Crystal  System  Method  Remark  Pair interaction energy at an interatomic distance of 1.1 Å [eV]  Pair interaction energy at an interatomic distance of 1.2 Å [eV]  Pair interaction energy at an interatomic distance of 1.3 Å [eV]  Pair interaction energy at an interatomic distance of 1.4 Å [eV]  Pair interaction energy at an interatomic distance of 1.5 Å [eV]  Pair interaction energy at an interatomic distance of 1.6 Å [eV]
an isolated pair of neutral F and Lu atoms  lowest electronic state found, relative to the separate atoms  scalar-relativistic PBE0  not checked against measurements  30.77  16.29  6.901  0.840  -2.961  -5.232